Computed values

DFT-PBEsol predicts that MgSnS2 [R-3m] (at 2 GPa) has an atomic volume of 20.1 Å³ per atom.
PET-OMat-S (machine-learned potential) gives ordered Ba0.8Ca0.2Te [I4/mmm, no. 139] an atomic volume of 42.5 Å³ per atom.
TM gives K2Mg2Si2O7 [P-31m, no. 162] an atomic volume of 11.3 Å³ per atom.
PET-OMat-S (machine-learned potential) predicts that W3Zn2CdAl6 [Fmmm, no. 69] has an atomic volume of 15.5 Å³ per atom.